the aqueous cleavage of the Si-N bond of SiF3-NHSiF3 (a cluster model of silicon nitride) by H3PO4 (3 further explicit waters, etchant at 1 mol/L, associative path) was studied in ωB97M-V/SMD//B3LYP-D4 (remark: this method missed its lab check), where its electronic energy ΔE of the third reaction intermediate (adduct) measured from the separated reactants equals -99.0 kJ/mol, its electronic energy of the fourth transition state relative to the separated reactants (Si-N breaks and H transfer) equals -67.5 kJ/mol and its E_elec(PC) rel. to isolated reactants equals -91.3 kJ/mol. Within DFT (r2SCAN), planar-constrained layered-hexagonal AlN:As (As on 8.33% of anion sites) (Al48N44As4 periodic cell, no epitaxial constraint, relaxed lattice) (remark: not checked against measurements) is found to have a lattice parameter a of 3.451 angstrom and a c-axis lattice parameter of 4.081 angstrom. the gas-phase ligand exchange Ru(CH3)Cp(CO)2 + AlCl3 → Ru(CH3)Cl(CO)2 + AlCpCl2 was studied in PW6B95-D3(BJ)//ωB97X-D3(BJ) (remark: not checked against measurements), where its heat of reaction ΔH at 298 K equals 156.0 kJ/mol. the reaction SiHI3* → SiHI2* + I* on Ni-terminated δ-Ni2Si(100) (axes b < a < c) precovered with 15.3 Si per nm² (1.05 nm² cell) was studied in optB88-vdW//rev-vdW-DF2 (remark: the same calculation in rev-vdW-DF2 missed its lab check on clean surfaces' barriers), where its energy barrier for the surface reaction from the adsorbed initial state equals 0.46 eV, its transition-state energy relative to the separately adsorbed products equals 1.56 eV and its Ea,app (from the gas-phase reactant) equals -0.45 eV. The reaction O-TaCl2(OH)2* + H2O → O-TaCl(OH)3* + HCl (co-reactant's ligand exchange; following O-H* + TaCl5 → O-TaCl4* + HCl and then O-TaCl4* + H2O → O-TaCl3(OH)* + HCl and then O-TaCl3(OH)* + H2O → O-TaCl2(OH)2* + HCl; the grafted Ta is bonded to one O and one OH of the surface) on (101)-oriented alpha-cristobalite SiO2 with a silanol number of 4.9 OH/nm2 (all single silanols) (simulation cell of area 1.63 nm²) was studied in r²SCAN+rVV10, where its change in zero-point energy upon adsorption, before any reaction equals 0.12 eV and its change in zero-point energy from isolated reactants to isolated products equals -0.07 eV. the formation of PtH(CH3O)(CH3)2(CO)2 from Pt(CH3)2(CO)2 and CH3OH by gas-phase oxidative addition was studied in transition-state theory with Eckart tunneling on PBE0-D3(BJ)//ωB97X-D3(BJ) (remark: the same calculation in ωB97M-V missed its lab check on rates; may be far slower at low pressure), where its log10 of the bimolecular rate constant in cm³/(molecule·s) at 100 °C (high-pressure limit) equals -52.7, its log10 of the bimolecular rate constant in cm³/(molecule·s) at 200 °C (high-pressure limit) equals -44.8, its log10 of the bimolecular rate constant in cm³/(molecule·s) at 300 °C (high-pressure limit) equals -39.5 and its log10 of the bimolecular rate constant in cm³/(molecule·s) at 400 °C (high-pressure limit) equals -35.8. Within hybrid DFT (HSE06), a Si dangling bond (backed by two N and one O) near the interface of SiO2 on Si3N4 (0.7 Å into the amorphous Si3N4 from interface 2, total charge +1, reaction: Si-H → bare Si + H on a nearby anion) (remark: one path at one site in one model; not checked against measurements) is found to have an energy of the transition state relative to the neutral passivated site alone and a hole at the valence edge of amorphous Si3N4 of 1.70 eV and an energy of the final state relative to the neutral passivated site alone and a hole at the valence edge of amorphous Si3N4 of -0.73 eV. Within hybrid DFT (HSE06), Si on Ga's site next to a vacancy of Ga in wurtzite GaN (P63mc) (in its lowest form at each charge) (remark: not checked against measurements) is found to have a formation enthalpy change ΔHf of the defect (q = -2, EF = E_VBM) at -1.5% hydrostatic volumetric strain of -48 meV, a formation enthalpy change ΔHf of the defect (q = -2, EF = E_VBM) at +1.5% hydrostatic volumetric strain of 28 meV, a change in defect formation energy at -2% biaxial strain in the (001) plane for charge state -2, with the Fermi level at the VBM of -209 meV, a change in defect formation energy at +2% biaxial strain in the (001) plane for charge state -2, with the Fermi level at the VBM of -231 meV, a change in defect formation energy at -1% strain under uniaxial stress along [100] for charge state -2, most favorable orientation, Fermi level at the VBM of -116 meV and a change in defect formation energy at +1% strain under uniaxial stress along [100] for charge state -2, most favorable orientation, Fermi level at the VBM of -83 meV. Within r²SCAN+rVV10, a free-standing (001) film of 6 cation layers cut from tetragonal (P42/nmc) Hf0.5Zr0.5O2 (indexed on a 3.6 × 3.6 × 5.2 Å cell, Hf and Zr in alternate planes, with 2 HF taken up on each face per 26 Å² cell) (remark: not checked against measurements; the bare film is only metastable; it may have no barrier to the lower form; only metastable) is found to have a ΔE_ads per HF vs. the bare slab (exothermic if negative) of -1.809 eV. Within r²SCAN+rVV10, a bilayer of GaSe-type GaInS2 (S-Ga-In-S from the bottom) on ZrS2 in AbC BaaB stacking (sites labeled bottom to top, uppercase for anions and lowercase for cations, strained to the same lattice parameter) (remark: not checked against measurements) is found to have a valence band edge Ev relative to the upper vacuum level (at fractional position 0.21 along the line from Γ to K) of -6.777 eV, a VBM weight on layer 1 from the bottom of 12 %, a VBM weight on layer 2 from the bottom of 88 %, an E_CBM at M w.r.t. the vacuum above the top surface of -5.710 eV, a contribution of layer 1 from the bottom to the conduction band minimum of 99 % and a contribution of layer 2 from the bottom to the conduction band minimum of 1 %. Molybdenum replacing titanium in rutile (TiO2) (spin-1/2 center with charge +1, near-Cs symmetry) was studied in r²SCAN on HSE06 geometries (remark: its structure isn't quite that of the measured centre), where its spin population summed over all Mo atoms equals 0.73 electrons, its spin population summed over all O atoms equals 0.12 electrons and its spin population summed over all Ti atoms equals 0.14 electrons. acid hydrolysis of the B-O bond in B(OH)2-OSi(OH)3 (a borosilicate glass cluster model) with H3O⁺ in aqueous solution (6 additional explicit water molecules, 1 M etchant, associative mechanism) was studied in ωB97M-V/C-PCM//B3LYP-D4 (remark: this method missed its lab check; probably too high, as the hydronium must stay beside the bond), where its complexation free energy at 25 °C (reactant complex minus separated reactants) equals 15.0 kJ/mol, its ΔG‡(TS1) vs. separated reactants (B–O formation, 25 °C) equals 51.1 kJ/mol, its G(first intermediate, adduct) − G(separated reactants) at 25 °C equals 44.4 kJ/mol, its second-intermediate free energy referenced to the free reactants (adduct, 25 °C) equals 58.1 kJ/mol and its Gibbs free energy change from the separated reactants to the product complex at 25 °C equals 35.0 kJ/mol. CH3OH* dissociation to CH3O* + H* on Cl/Ru(0001) with 5.9 Cl atoms/nm² (A = 1.02 nm²) was studied in r²SCAN+rVV10//rev-vdW-DF2 (remark: the same calculation in rev-vdW-DF2 missed its lab check on clean surfaces' barriers), where its energy barrier for the surface reaction from the adsorbed initial state equals 1.09 eV, its transition-state energy relative to the separately adsorbed products equals 1.06 eV and its transition-state energy relative to that on the clean surface, both referenced to the gas phase equals 0.13 eV. Within hybrid DFT (HSE06), carbon replacing oxygen in MgO (total magnetic moment 2 μB for q = 0 and 1 μB for q = -1) (remark: such values missed their lab check) is found to have a reorganisation energy λ for q = 0, starting at the q = -1 equilibrium geometry of 1.19 eV, a Huang–Rhys factor S for relaxation in charge state 0 from the geometry of charge state -1 of 18, a 1D effective phonon energy ħΩ, charge 0, 0/-1 CCD of 58 meV, a reorganisation energy λ for q = -1, starting at the q = 0 equilibrium geometry of 1.21 eV, a Huang–Rhys factor S for relaxation in charge state -1 from the geometry of charge state 0 of 18 and a 1D effective phonon energy ħΩ, charge -1, 0/-1 CCD of 59 meV. An In atom (bonded to 5 O and 1 H; to 6 O without the defect; 2.16 Å from the defect) at an O vacancy with one H 2.0 Å away (charge -1; as H on metal; the missing O was bonded to 3 In; the metals nearest to the vacant site are In at 1.7 Å, In at 1.7 Å, In at 2.2 Å, Ga at 3.6 Å and Ga at 3.6 Å) in In-Ga-Zn oxide (amorphous, 3:1:2 metal atomic ratio) was studied in LAK on r²SCAN geometries (remark: such values missed their lab check, which had only other elements; a learned potential made the glass; metals trap two of the electrons, and in HSE06 such forms are almost never as stable as charge +1), where its ¹¹⁵In NMR quadrupolar coupling parameter C_Q equals -126 MHz. Within hybrid DFT (HSE06), tantalum replacing silicon in zincblende SiGe (an ordered alloy, charge 0, spin 1/2, about D2d symmetry, nucleus: Si with 4 Ge at 2.39 to 2.40 Å, 7.87 Å from the atom with the most spin, mean of 8 alike) (remark: the isotropic part lacks core polarization) is found to have a ²⁹Si principal hyperfine coupling constant (smallest in magnitude) of -1.30 MHz, a median-magnitude eigenvalue of A(²⁹Si) of -1.50 MHz and a ²⁹Si A-tensor eigenvalue of greatest magnitude of -1.64 MHz. A complex of niobium replacing hafnium and strontium replacing hafnium in monoclinic HfO2 (charge -2, spin 1/2, about C1 symmetry, nucleus: Nb with 7 O at 1.93 to 2.32 Å, part of the defect and with the most spin) was studied in r²SCAN on HSE06 geometries, where its N↑ − N↓ in the atom's Voronoi cell equals 0.729 electrons. An O atom (neighbours Ga at 1.83 Å (which has 4 O), Zn at 1.91 Å (4 O), Zn at 1.97 Å (4 O); 3.27 Å from the defect) at an O vacancy holding one H (charge +1; as H on metal; the missing O was bonded to 1 In, 1 Ga and 1 Zn; nearest metals Ga at 1.7 Å, In at 2.3 Å, Zn at 2.4 Å, In at 3.3 Å and Zn at 3.3 Å) in In-Ga-Zn oxide (amorphous, 2:1:2 metal atomic ratio) was studied in LAK ΔSCF on r²SCAN geometries (remark: not checked against measurements; a learned potential made the glass; without the cell's charged background, about 0.2 eV higher per unit of positive charge), where its ΔEB(O 1s) with respect to the pristine-film O average equals -0.09 eV. Within r²SCAN+rVV10, lithium- and phosphorus-codoped wurtzite AlN, with 8.33% and 8.33% of cation sites occupied, respectively (cell relaxed to zero stress, single Al40Li4P4N48 SQS, all units switched together via the layered hexagonal phase) is found to have a volume per cation at the transition state of 19.35 Å³, a saddle-point c/a ratio of 1.292 and a calculated VBM–CBM gap (at the transition state) of 2.08 eV. the second transition state in the aqueous cleavage of the Si-As bond of SiH2(OH)-AsH2 (a cluster model of arsenic-doped silicon) by OH⁻ with N(CH3)4⁺ (3 further explicit waters, etchant at 1 mol/L, its parts already together, associative path; at this point: Si-As breaks) was studied in B3LYP-D4/C-PCM, where its length of the Si–As bond to the leaving group equals 3.066 angstrom and its magnitude of the unstable-mode frequency equals 66 1/cm. Within LAK on r²SCAN geometries, an In atom (bonded to 5 O at 2.05 to 2.57 Å) in amorphous In-Ga-Zn oxide (In:Ga:Zn = 5:1:3) (defect-free, quenched sample 5) (remark: such values missed their lab check, which had only other elements; a learned potential made the glass; the sign means little, as η is near 1) is found to have a ¹¹⁵In NMR quadrupolar coupling parameter C_Q of 326 MHz. An N atom (in C4H13N2Si; bonded to 2 C and Si; accepting an H bond from O) of the adsorbed product of the step O-H* + SiH(NMe2)3 → O-SiH(NMe2)2* + HNMe2 on hydroxylated α-Al2O3(0001), with 5.1 terminal OH and 5.1 bridging OH per nm² (coverage 0.73 per nm²) was studied in HSE06 ΔSCF on r²SCAN+rVV10 geometries (remark: its lab check passed, but had no case like this; the product may have lower forms), where its N 1s core ionization energy (relative to the vacuum level of the surface with no adsorbate, calibrated using one experimental peak) equals 404.02 eV. Within RPBE on r²SCAN geometries, vacancy-mediated migration of tin in V2AlC (P63/mmc, no. 194) (substitutional on the Al site, paired with V_Al) (remark: the same calculation in r2SCAN missed its lab check) is found to have an activation energy of diffusion at a fixed vacancy concentration of 0.43 eV. Within G0W0@ωB97X-D3(BJ)//ωB97X-D3(BJ), gaseous SiH2(NEt2) (name: (diethylamido)dihydridosilicon) (remark: not checked against measurements) is found to have a binding energy of occupied level 7, counted from the highest, with levels of like energy grouped of 12.6 eV, a binding energy of occupied level 8, counted from the highest, with levels of like energy grouped of 12.9 eV, a binding energy of occupied level 9, counted from the highest, with levels of like energy grouped of 13.4 eV, a binding energy of occupied level 10, counted from the highest, with levels of like energy grouped of 13.6 eV, a binding energy of occupied level 11, counted from the highest, with levels of like energy grouped of 14.5 eV and a binding energy of occupied level 12, counted from the highest, with levels of like energy grouped of 14.6 eV.